Calculated properties

According to r2SCAN, rhodium metal (Fm-3m) ([111] tensile test under a steady hydrostatic tensile preload of 2 GPa, otherwise free to deform, stress and strain zeroed after preloading) (remark: run without spin, though a magnetic state lies lower at the highest stress; past the first instability in r2SCAN) has an interatomic distance for the most elongated Rh–Rh neighbor pair under 25% tensile strain of 3.134 Å.